DFT results

ZrMoS4 in #12 / HSE06+D3(BJ) / calculated bandgap: 0.00 eV
NbAg4 in #166 / HSE06 hybrid DFT / calculated bandgap: 0.00 eV
In3Se4 in R-3m, -1.2% uniaxial strain along [1-100] / HSE12s / calculated bandgap: 0.00 eV; vs experiment: In3Se4 (phase not stated): optical gap = 0.55 eV (approximate, self-doped n-type)
HNiS2 in Pmn21, on the lattice of HRhS2 / rev-vdW-DF2 / calculated bandgap: 0.00 eV
ZnInGaSe3Te in #1, P1 order with 50% unlike pairs / evGW@r2SCAN / calculated bandgap: 2.03 eV
wolframite-type MgWO4 in P2/c / M06-SX / calculated bandgap: 5.58 eV; vs experiment: band gap = 4.06 eV (wolframite, direct, optical absorption)
wurtzite-derived Mg2SbN3 in #36 / rVV10 / calculated bandgap: 1.48 eV
Co2CuAl3 in #156 / v2-sregTM / calculated bandgap: 0.00 eV
C20H12F2N4O4 in C2/c, +0.5% biaxial strain in the (100) plane / optB88-vdW / calculated bandgap: 1.47 eV
Ba2Ca2AsBiS in #107 / SOGGA / calculated bandgap: 0.33 eV
V4CrRu3 in #123 / rMS-RPBEl / calculated bandgap: 0.00 eV
Ta6W5Co in #71 / HSE06 hybrid DFT / calculated bandgap: 0.00 eV
davemaoite (CaSiO3) in #221, -1.5% uniaxial strain along [001] / WC / calculated bandgap: 4.00 eV
C14H8Se2 in #14, at 3 GPa / DD-r2SCANH / calculated bandgap: 3.78 eV
C2H5F6N2Bi in #14 / PBE0 / calculated bandgap: 5.28 eV
Ag2ZnBr2I2 in P1 / HSE06 hybrid DFT / calculated bandgap: 3.20 eV
double perovskite Ba2CdWO6, at 6 GPa / HSE06@PBE / calculated bandgap: 4.76 eV
TiSe5 in #63 / HSE06+D3(BJ) / calculated bandgap: 0.00 eV
C4H5N3O2 in #1, at 2 GPa / rVV10 (remark: doubtful: it relaxed to a cell whose proportions differ from the given one's by over 8%) / calculated bandgap: 1.75 eV
YB2C in #51 / HISS / calculated bandgap: 0.00 eV
Ba6Ni5O15 in #155, at 3 GPa / r2SCAN meta-GGA / calculated bandgap: 0.66 eV
K2LiAgBr2Cl2 in #25 / DFT-LDA / calculated bandgap: 2.00 eV
Li8SnPbO8 in Amm2 / HSE06 hybrid DFT / calculated bandgap: 3.58 eV
Cr3Pd in #223, on the lattice of V3Pd / r2SCAN+SOC / calculated bandgap: 0.00 eV